Simulation summary

Formula, System, Method, Remark, Result
CaTiO₃ (perovskite), "(001) film clamped to the lattice of SrMoO3, space group Pmn21, pseudocubic axes a ≤ b", DFT-PBEsol, not checked against measurements, lattice constant a 3.951 Å; lattice constant b 3.951 Å; lattice constant c 3.717 Å; volume per formula unit 58.03 Å³; mean bond angle at the anions that join octahedra 153.1 degrees
"aqueous reaction Si(NH₂)F₂-NHSiH₃ + OH⁻ (Si–N scission, SiN_x cluster model)", "3 additional explicit water molecules, 1 M etchant, associative mechanism", ωB97M-V/C-PCM//B3LYP-D4, this method missed its lab check; ωB97M-V's Si-N barriers are far below those from measured etch rates, "Gibbs energy barrier at 25 °C (largest rise from the reactants or any minimum reached first) 53.1 kJ/mol; log10 of the Eyring rate per bond in s⁻¹ (25 °C, 1 mol/L of etchant) 3.5"
the gas-phase dissociative ionization e⁻ + HfCl3(OPh) → HfCl3 + OPh⁺ + 2 e⁻, -, PBE0-D3(BJ)//ωB97X-D3(BJ), not checked against measurements, thermochemical threshold energy at 0 K 13.18 eV
"MoCl₅* → MoCl₄* + Cl* on Mo-precovered, Si-terminated tetragonal MoSi₂(112) (19.4 Mo/nm²)", supercell area of 1.24 nm², r2SCAN+rVV10//rev-vdW-DF2, the same calculation in rev-vdW-DF2 missed its lab check on clean surfaces' barriers; the surface itself rearranges; the layer rearranges into a lower form than its reference; an adsorbed state may be short-lived; it may split as it lands; the saddle has no imaginary mode on a rigid slab; further bonds break past the saddle, activation barrier from the adsorbed reactant 0.26 eV
low-density amorphous structure of InGaZnO₄ at 5.24 grams per cubic centimetre, "Zn atom (bonded to 4 O; 3.50 Å from the defect) at interstitial H (charge -1; as H on metal; nearest metals Zn at 1.8 Å, In at 1.9 Å, In at 2.8 Å, Ga at 2.8 Å and In at 3.1 Å)", DFT-r2SCAN, "not checked against measurements; a learned potential made the glass; usually not the lowest form at this charge; without the cell's charged background, about 0.2 eV higher per unit of positive charge; with the core hole its sign may differ", initial-state Zn 1s binding-energy shift (relative to its element's mean in the defect-free film) -0.43 eV; initial-state Zn 1s binding-energy shift (relative to the same atom without the defect) -0.26 eV
hcp Co, "cobalt-vacancy-assisted migration of cobalt-site magnesium, path: the lowest for long-range travel", RPBE, a rival form or path lies close; this method missed its lab check, migration barrier at a hydrostatic volume change of -1.5% 1.016 eV; migration barrier at a hydrostatic volume change of +1.5% 0.955 eV; migration barrier at -2% biaxial strain in the (001) plane 1.002 eV; migration barrier at +2% biaxial strain in the (001) plane 0.963 eV; migration barrier at -1% strain under uniaxial stress along [100] in the most favourable orientation 0.950 eV; migration barrier at +1% strain under uniaxial stress along [100] in the most favourable orientation 0.951 eV
CH₃NC(CH₂)NCH₃* decomposition to CH₃NCCH₂* + CH₃N* on an Si-terminated IrSi(011) slab with axes labelled so that b < a < c, -, harmonic transition-state theory on RPBE//rev-vdW-DF2, -, "log10 of the forward rate constant in s⁻¹ (200 °C) 1.7; log10 of the forward rate constant in s⁻¹ (300 °C) 3.7; log10 of the forward rate constant in s⁻¹ (400 °C) 5.1; log10 of the backward rate constant in s⁻¹ (300 °C, per site at unit coverages) 4.9"
aqueous cleavage of the Si-F bond of Si(OSiH3)(OH)2-F (a cluster model of fluorinated SiO2) by acid hydrolysis with H3O⁺, "1 M etchant, 3 more waters treated explicitly, associative channel, distinct from the lowest-lying path found", r2SCAN-D4/SMD//B3LYP-D4, "this method missed its lab check; probably too high, as the hydronium must stay beside the bond", Gibbs energy barrier at 25 °C (largest rise from the reactants or any minimum reached first) 93.3 kJ/mol